Calculated properties

| Crystal | Space group | Theory | Result |
|---|---|---|---|
| Bi3Ba6N2 | I4/mmm, no. 139 | r2SCAN | density of states within about 0.4 eV of the Fermi energy 1.194 states/eV per atom; Hill shear modulus 9.65 GPa; VRH Young's modulus 26.12 GPa; elastic modulus C11 36.62 GPa; elastic modulus C12 27.97 GPa; elastic modulus C13 23.58 GPa |
| TiNi5Co | I4mm, no. 107 | PBEsol | net magnetic moment μ 0.55 μB per atom |